With PBEsol, we obtain for the band of the bend of OH bonded to Si (mixed with the Si-O stretch of OH bonded to Si; motion of the slab's own bonds; the 3rd highest in wavenumber of 3 such; one mode per cell) at the reacting site after the step Ta-O-H* + HfCl4 → Ta-O-HfCl3* + HCl (earlier: TaCl5 binds at O-H and loses Cl as HCl, then H2O replaces the grafted group's Cl with OH, releasing HCl (four times)) on α-cristobalite SiO2(101) with 4.9 single silanols per nm² (1.6 nm² cell) (remark: not checked against measurements; the product may have lower forms; rough, from few k-points) an IR intensity per cell summed over both in-plane directions of 17 km/mol.